First-principles data

crystal  symmetry  case  method  result
TiIr4Ge3  I4/mmm  -  optB88-vdW  density of states within about 0.2 eV of the Fermi level 0.859 states/eV per atom
Cu2Pt  P-3m1  -  HSE06  density of states within about 0.2 eV of the Fermi level 0.250 states/eV per atom; mean Fermi velocity 11.40 10⁵ m/s
ScAgGe2  P4/nmm  -  r²SCAN  density of states within about 0.2 eV of the Fermi level 0.438 states/eV per atom; shear modulus (Hill average) 45.11 GPa; Young's modulus (Hill average) 116.1 GPa; elastic constant C11 143.0 GPa; elastic constant C12 82.69 GPa; elastic constant C13 60.78 GPa
CdCuAs  I41md  -  PBEsol  density of states within about 0.2 eV of the Fermi level 0.346 states/eV per atom
Fe2P-type Pd2Si  -  +1.5% uniaxial strain along [11-20]  PBEsol  density of states within about 0.2 eV of the Fermi level 0.204 states/eV per atom; energy relative to the unstrained cell 1.043 meV/atom; uniaxial stress, positive in tension 1.484 GPa
W4Ru2CoCu  Amm2  +2% uniaxial strain along [001], other dimensions held  PBEsol  density of states within about 0.2 eV of the Fermi level 0.743 states/eV per atom; uniaxial stress, positive in tension 8.139 GPa
Co2Pt4AuCu  P4mm  -1.5% biaxial strain in the (110) plane  r²SCAN  density of states within about 0.2 eV of the Fermi level 0.714 states/eV per atom; spin polarisation near the Fermi level -51.71 %; largest spin moment on one atom 2.243 μB; energy relative to the unstrained cell 4.039 meV/atom; mean in-plane stress, positive in tension -3.236 GPa
Sr2Mo2CP2  C2/m  -  optB88-vdW  density of states within about 0.2 eV of the Fermi level 0.679 states/eV per atom
La2Li2HfZrPt4  C222  -  r2SCAN+SOC  density of states within about 0.2 eV of the Fermi level 0.628 states/eV per atom
hexagonal YSi2  -  +2% uniaxial strain along [0001], other dimensions held  LDA  density of states within about 0.2 eV of the Fermi level 0.576 states/eV per atom; mean Fermi velocity 7.085 10⁵ m/s
Nb2CS2  R-3m  -  rev-vdW-DF2  density of states within about 0.2 eV of the Fermi level 0.316 states/eV per atom
Cr5Si  P-3m1  -  mBEEF  density of states within about 0.2 eV of the Fermi level 0.797 states/eV per atom
Na5CuN2  I4/mmm  +0.5% uniaxial strain along [001]  WC  density of states within about 0.2 eV of the Fermi level 0.423 states/eV per atom; energy relative to the unstrained cell 0.205 meV/atom; uniaxial stress, positive in tension 0.556 GPa
CeIr3B  Pm-3m  -  LDA  density of states within about 0.2 eV of the Fermi level 2.585 states/eV per atom; largest spin moment on one atom 0.001 μB
Ti2GaN  P63/mmc  +0.75% uniaxial strain along [0001]  HSE06  density of states within about 0.2 eV of the Fermi level 0.307 states/eV per atom; energy relative to the unstrained cell 0.449 meV/atom; uniaxial stress, positive in tension 1.881 GPa
ScPd2Ga4  R-3m  +1% uniaxial strain along [11-20]  PBEsol  density of states within about 0.2 eV of the Fermi level 0.329 states/eV per atom; energy relative to the unstrained cell 0.567 meV/atom; uniaxial stress, positive in tension 1.125 GPa